Calculated properties

Crystal & Case & Functional & Remark & per-molecule reaction energy ΔE$_r$ (from the uncoated surface and gaseous reactant, ΔE$_r$ < 0 favorable) [eV] \\
\hline
bare Cu(111) surface & ordered monolayer of the thiol C11H24OS (R-SH → RS* + ½ H2, R = 11-hydroxyundecyl), 3.64 molecules/nm², 1 per cell & optB88-vdW on rev-vdW-DF2 geometries & not checked against measurements; without the metal adatoms that real thiolates bind & -2.46 \\